First-principles data

1. monoclinic Mg3La2Pd2(100) slab (space group C2/m, monoclinic), 4.8 Å thick: mBEEF (remark: doubtful: it includes the strain energy of another functional's geometry) surface energy γ 0.9 J m⁻²
2. tetragonal Cs2PbF2Cl2(100) slab (space group I4/mmm, tetragonal), 7.3 Å thick: r2SCAN+SOC (remark: doubtful: it includes the strain energy of another functional's geometry) surface energy γ 0.2 J m⁻²
3. rhombohedral In5NAs3Sb(11-20) slab (space group R3m, rhombohedral), 4.2 Å thick: HSE06 (remark: doubtful: it includes the strain energy of another functional's geometry) surface energy γ 0.2 J m⁻²
4. tetragonal TiPd2Sn(100) slab (space group I4/mmm, tetragonal), 8.5 Å thick: PBEsol surface energy γ 1.7 J m⁻²
5. tetragonal Rh2ZnGe(110) slab (space group P4/mmm, tetragonal), 6.4 Å thick: SevenNet-l3i5 (machine-learned potential) surface energy γ 1.0 J m⁻²
6. tetragonal TaMnPt2(100) slab (space group I4/mmm, tetragonal), 3.9 Å thick: PET-OMat-S (machine-learned potential) surface energy γ 2.1 J m⁻²
7. trigonal U2N3(0001) slab (space group P-3m1, trigonal), 11.3 Å thick: r2SCAN surface energy γ 1.2 J m⁻²
8. orthorhombic CePdIn4(110) slab (space group Cmcm, orthorhombic), 4.4 Å thick: PET-OMat-S (machine-learned potential) surface energy γ 0.5 J m⁻²
9. AgGaTe2 (space group P21/c), (010) surface, 12.2 Å film: PET-OMat-S+D3(BJ) (machine-learned potential) surface energy γ 0.4 J m⁻²
10. hexagonal ScTi3In3(0001) slab (space group P63/m, hexagonal), 11.7 Å thick: HISS (remark: doubtful: it includes the strain energy of another functional's geometry) surface energy γ 1.3 J m⁻²
11. trigonal RbLiSnF6(11-20) slab (space group P312, trigonal), 10.8 Å thick: SevenNet-l3i5 (machine-learned potential) surface energy γ 0.6 J m⁻²
12. tetragonal ordered GaP0.8Sb0.2(100) slab (space group I-4, tetragonal), 4.4 Å thick: PBEsol surface energy γ 1.1 J m⁻²
13. CaTl3 (space group Pm-3m), (111) surface, 16.5 Å film: LDA (remark: doubtful: it includes the strain energy of another functional's geometry) surface energy γ 0.6 J m⁻²
14. hexagonal ScCuIn(11-20) slab (space group P63/mmc, hexagonal), 4.5 Å thick: LDA (remark: doubtful: it includes the strain energy of another functional's geometry) surface energy γ 1.5 J m⁻²
15. Ti5Mo (space group P-1), (110) surface, 10.5 Å film: r2SCAN surface energy γ 2.4 J m⁻²
16. tetragonal LaIrSbO(100) slab (space group P4/nmm, tetragonal), 10.5 Å thick: vdW-DF-C09 (remark: doubtful: it includes the strain energy of another functional's geometry) surface energy γ 1.4 J m⁻²
17. rhombohedral MgY2GeO6(11-20) slab (space group R-3, rhombohedral), 10.8 Å thick: SevenNet-0 (machine-learned potential) surface energy γ 1.0 J m⁻²
18. Ba4SbI5 (space group C2/m), (100) surface, 10.1 Å film: LDA (remark: doubtful: it includes the strain energy of another functional's geometry) surface energy γ 0.1 J m⁻²
19. tetragonal Y3Au2Zn(110) slab (space group P4/mmm, tetragonal), 12.6 Å thick: PBEsol surface energy γ 1.1 J m⁻²
20. Rb2AgNbS4 (space group Fddd), (010) surface, 6.8 Å film: PBEsol surface energy γ 0.2 J m⁻²
21. monoclinic Pb5HgTe6(010) slab (space group C2/m, monoclinic), 6.8 Å thick: r2SCAN surface energy γ 0.5 J m⁻²
22. AlSnO3 (space group P-31m), (11-20) surface, 7.5 Å film: HSE06 (remark: doubtful: it includes the strain energy of another functional's geometry) surface energy γ 0.9 J m⁻²
23. rhombohedral Pb2Cd2SnSe5(11-20) slab (space group R-3m, rhombohedral), 6.3 Å thick: PBEsol surface energy γ 0.5 J m⁻²
24. trigonal AuSnBi(11-20) slab (space group P3m1, trigonal), 10.5 Å thick: PET-OMat-S (machine-learned potential) surface energy γ 0.4 J m⁻²
25. orthorhombic LaGa2Al4(100) slab (space group Cmmm, orthorhombic), 4.2 Å thick: LDA (remark: doubtful: it includes the strain energy of another functional's geometry) surface energy γ 1.1 J m⁻²
26. TiTaAl4 (space group Cmcm), (010) surface, 6.1 Å film: HSE06 (remark: doubtful: it includes the strain energy of another functional's geometry) surface energy γ 1.9 J m⁻²
27. monoclinic Ca2CuGe2(010) slab (space group C2/m, monoclinic), 4.3 Å thick: PET-OMAD-S (machine-learned potential) surface energy γ 0.9 J m⁻²
28. ε-W2C(11-20) slab, 5.2 Å thick: HSE06 (remark: doubtful: it includes the strain energy of another functional's geometry) surface energy γ 3.5 J m⁻²
29. InGaAs2 (space group R-3m), (11-20) surface, 9.6 Å film: r2SCAN+SOC (remark: doubtful: it includes the strain energy of another functional's geometry) surface energy γ 0.3 J m⁻²
30. PtAg2 (space group P-3m1), (10-11) surface, 6.9 Å film: r2SCAN+SOC (remark: doubtful: it includes the strain energy of another functional's geometry) surface energy γ 1.5 J m⁻²
31. tetragonal AgCl(110) slab (space group P42/mnm, tetragonal), 7.5 Å thick: PBEsol (remark: doubtful: the cells may differ in a second way, such as a distortion that only some of them made, so their differences needn't come from the stated change) surface energy γ 0.1 J m⁻²
32. Pd4Ag5 (space group I4/mmm), (001) surface, 7.9 Å film: LDA (remark: doubtful: it includes the strain energy of another functional's geometry) surface energy γ 1.8 J m⁻²